Ga2Zn2Y (space group P4/nmm), (100) surface, 8.1-Å-thick slab by r²SCAN+SOC → E_vac − EF 4.20 eV
CuAl7 (space group P1) by MS1 → density of states within about 0.4 eV of the Fermi energy 0.341 states/eV per atom
AgIrRu6 (space group P4/mmm), Pd substituting for Ag, 1 out of 4 by r2SCAN → substitution energy -1.40 eV
TaWGe2Si2 (space group P4/mmm) by HSE06 (remark: doubtful: it includes the strain energy of another functional's geometry) → E_form -0.24 eV atom⁻¹
Sr3MnN3 (space group P63/m) by vdW-DF → total magnetic moment per atom 0.16 μ_B/atom
GaMg2Ge (space group P2_1/m) by PBEsol → compression modulus 55 GPa
InSb3Se6 (space group P2_1/m), (010) surface, 6.1-Å-thick slab by HSE06 (remark: doubtful) → calculated band gap 0.68 eV
Rh2Ir7La3 (space group C2/m), Pd substituting for Rh, 1 out of 6 by PBEsol → substitution energy -0.19 eV